## dissociation of gaseous Y(NH2)2 into Y(NH2) and NH2
CCSD(T)//ωB97X-D3(BJ) results
remark: not checked against measurements
energy required to break the bond at T = 0 K: 3.56 eV

## pristine (001) facet of C54-type TiSi2, N atom (bonded to N, and to Si and Ti of the surface) of intact adsorbed N2O, θ = 0.64 nm⁻²
r²SCAN+rVV10 results
remark: the thin slab distorts; the surface is metastable, as it has a lower form; at best metastable, as a reacted form is lower
d_N-N: 1.42 Å
N(adsorbate)-Si(surface) bond distance: 1.77 Å
N(adsorbate)-Ti(surface) bond distance: 2.05 Å
z coordinate relative to the highest non-hydrogen atom of the slab without adsorbate: 1.0 Å

## EtI adsorbed on α-cristobalite SiO2(101) with 4.9 single silanols per nm², not dissociated, surface concentration 0.61E14 cm-2
r²SCAN+rVV10 results
closest H···I hydrogen-bonding contact, surface O-H as donor: 2.59 Å
maximum adsorption-induced I–C bond length change: 0.015 Å
maximum adsorption-induced C–H bond length change: 0.004 Å
maximum adsorption-induced C–C bond length change: -0.002 Å

## amorphous InGaZnO4 with a low mass density of 4.75 g cm⁻³, O atom (bonded to 1 In, 2 Ga and 1 Zn; 2.86 Å from the defect) at interstitial H (charge -1; as H on metal; nearest metals Ga at 1.6 Å, Ga at 3.3 Å, Zn at 3.5 Å, Zn at 3.5 Å and Ga at 3.6 Å)
r2SCAN results
remark: such values missed their lab check; a learned potential made the glass; usually not the lowest form at this charge; includes a lasting rearrangement of the glass
nuclear quadrupole coupling constant C_Q of ¹⁷O: 2.41 MHz
electric field gradient asymmetry parameter: 0.54

## a-In-Ga-O (cation ratio In:Ga = 1:1), O atom (bonded to 2 In and 1 Ga; 2.68 Å from the defect) at an O vacancy holding one H (charge +1; as H on metal; the missing O was bonded to 1 In and 3 Ga; nearest metals Ga at 1.8 Å, In at 2.0 Å, Ga at 2.5 Å, Ga at 2.7 Å and Ga at 3.0 Å)
HSE06 on r²SCAN geometries results
remark: such values missed their lab check; a learned potential made the glass
nuclear quadrupole coupling constant C_Q of ¹⁷O: 5.97 MHz

## gas-phase reaction Si(CH3)3(N(CH3)2) + Si(O)(OSiH3)3 → Si(CH2)(CH3)2(N(CH3)2) + Si(OH)(OSiH3)3, second reactant: a molecular model of a non-bridging oxygen, which is an Si-O radical; surface modeled: silica
ωB97M-V//ωB97X-D3(BJ) results
Eckart tunneling correction factor for the highest transition state at 100 °C: 1
Eckart tunneling correction factor for the highest transition state at 200 °C: 1
Eckart tunneling correction factor for the highest transition state at 300 °C: 1
Eckart tunneling correction factor for the highest transition state at 400 °C: 1

## amorphous Al2O3 with 7.2 OH per nm², reaction [C6H6N]* + Mo(PhEt)2 → [C6H6N]Mo(PhEt)* + PhEt (Mo(PhEt)2 = bis(ethylbenzene)molybdenum) at a full inhibitor layer of aniline (bound by aniline + OH* → C6H6N* + H2O; 4.5 per nm²), 1.11 nm² cell, gas at 10 Pa
transition-state theory on HSE06-D3(BJ)//r²SCAN+rVV10 results
remark: not checked against measurements; crowded by its periodic images; from a constrained structure, not a true saddle; one patch of a glass that a learned potential made; the slab has a lower form; with estimated vibrations
Arrhenius activation energy of the reaction from the adsorbed state at 250 °C: 4.47 eV
log10 of the surface reaction rate constant relative to the adsorbed state, k in s⁻¹, T = 250 °C: -30.9

## heterostructure of two (110)-oriented body-centered cubic molybdenum leads separated by 6 atomic planes of (001)-oriented TiN in the rock-salt structure, stack listed bottom to top, 7:5:7 surface unit cells, maximum strain 2.6%, twist between close-packed rows of successive crystals 9° then 9°
r2SCAN results
remark: this method missed its lab check; an idealized interface
Wad between the TiN and the upper Mo: 2.65 J/m2

## a-In-Zn-O (cation ratio In:Zn = 1:1), O atom (of a hydroxyl; neighbours In at 2.19 Å (which has 5 O), In at 2.48 Å (6 O), In at 2.56 Å (6 O); H at 0.969 Å; 0.97 Å from the defect) at interstitial H (charge +1; as a hydroxyl; nearest metals Zn at 2.3 Å, Zn at 2.5 Å, In at 2.6 Å, Zn at 2.9 Å and In at 2.9 Å), 1 eV broadening, energies calibrated against the measured ZnO peak
r²SCAN with half a core hole results
remark: such values missed their lab check; a learned potential made the glass
onset energy of the oxygen K-edge NEXAFS spectrum at the 0.25 Mb level: 532.76 eV
normalized first moment of the O K-edge XAS spectrum over 528–548 eV: 539.21 eV
E_peak (O K-edge XAS, peak 1 of 3): 535.0 eV
O K-edge absorption peak energy (2nd of 3 peaks): 538.4 eV
O K-edge photoabsorption peak location (no. 3 of 3): 543.4 eV

## otherwise clean Si(001)-2×1, with one Ge atom in the nearest like top site that isn't bonded to the site, reaction SiH3* → SiH2* + H* (decomposition of an adsorbed fragment; the group's H moves to a surface Si atom that is three or more bonds from its site, and its Si atom bonds to a surface Ge atom that is two bonds from its site) at the two atoms of one dimer (Si-SiH3 and Si-H), 2.36 nm² cell
RPBE//r²SCAN+rVV10 results
remark: r2SCAN+rVV10 missed its lab check on barriers; a spin crossing wasn't calculated; a structure isn't fully relaxed
reaction barrier: 1.13 eV
reverse activation barrier Ea(rev): 1.10 eV

## formation of AlF2* and CH3CH(CH2)CH3* from Al(CH3CH(CH2)CH3)F2* on the Al3Ti(110) surface terminated by aluminum
optB88-vdW//rev-vdW-DF2 results
remark: the same calculation in rev-vdW-DF2 missed its lab check; an earlier saddle may be higher; no saddle was found on the path; the top lies below the separated reactants or products
barrier along the proposed path, relative to the adsorbed reactant: 0.53 eV
apparent barrier along the proposed path, referenced to the gas-phase reactant: -1.51 eV

## bare AlN(10-10), band of the antisymmetric C-H stretch of CH3 bonded to Si (the higher in wavenumber of 2 such; 2 modes per cell) at the reacting site after the step SiMe3(NMe2) → SiMe3* + NMe2*, 0.9 nm² cell
PBEsol results
remark: the product may have lower forms
intensity-weighted band center in the harmonic approximation: 3062 1/cm

## c-Si, single vacancy adjacent to a substitutional Al dopant, μ_tot(q = -1) = 2 μB, μ_tot(q = -2) = 1 μB
DD-r²SCAN results
remark: the spin is unsure; it has rearranged away from the named sites; such values missed their lab check
photoluminescence linewidth at 0 K for recombination of a valence-band hole with the defect in charge state -2: 0.05 eV

## SiH2 on the (10-15) surface of ruthenium
rev-vdW-DF2 results
remark: this method missed its lab check; some starts fell apart, so it may be short-lived
ΔE_form (ref. SiH4(g) and H2(g)): -2.24 eV

## amorphous In-Ga oxide (In:Ga = 3:1), In atom (bonded to 6 O at 2.07 to 2.52 Å), defect-free, quenched sample 2
r2SCAN results
remark: such values missed their lab check, which had only other elements; a learned potential made the glass; the sign means little, as η is near 1
C_Q (e²qQ/h) of ¹¹⁵In: -287 MHz
electric field gradient asymmetry parameter: 0.97

## amorphous HfO2 with 6.7 OH per nm², reaction MoCl5 → MoCl4* + Cl* at a full inhibitor layer of ethanol (bound by EtOH + OH* → C2H5O* + H2O; 5.9 per nm²), less one molecule per cell,, 1.19 nm² cell, gas at 10 Pa
transition-state theory on rev-vdW-DF2//r²SCAN+rVV10 results
remark: not checked against measurements; its electronic state is in doubt; one patch of a glass that a learned potential made; with estimated vibrations
log10 of the surface reaction rate constant relative to the adsorbed state, k in s⁻¹, T = 400 °C: -2.9